Computed values

Task: estimate the PET-MAD-S 1.6 (machine-learned potential) result for HfCu2P2 (P-3m1) (remark: without LO-TO splitting).
Answer: highest zone-center phonon frequency 367 cm⁻¹

Q: What does DFT-HSE06 give for BeSiB (F-43m) (on the lattice of BeAlB)?
A: The density of states within about 0.2 eV of the Fermi level is 0.317 states/eV per atom and the mean Fermi velocity is 10.96 10⁵ m/s.

Q: What does DFT-PBEsol give for Ba2AgCu (P4/mmm)?
A: The resistivity at 300 K is 36 μΩ cm.

Task: estimate the PET-MAD-S 1.6 (machine-learned potential) result for NiAs-type ScTe (P63/mmc) (+3% uniaxial strain along [11-20], other dimensions held) (remark: without LO-TO splitting).
Answer: highest zone-center phonon frequency 207 cm⁻¹

Q: What does vdW-DF-cx give for zirconium triselenide (P2_1/m) (+1.5% isotropic strain within the (001) plane)?
A: The computed smallest direct gap is 0.778 eV.

Q: What does WC give for RhAgCs2H6 (P-3m1)?
A: The bulk modulus is 23 GPa.

Task: estimate the SevenNet-l3i5 (machine-learned potential) result for Ni3CoTa2 (R-3m).
Answer: bulk modulus 238 GPa

Task: estimate the DFT (LDA) result for tin monotelluride (P6_3/mmc).
Answer: energy relative to the rocksalt structure 193.0 meV/atom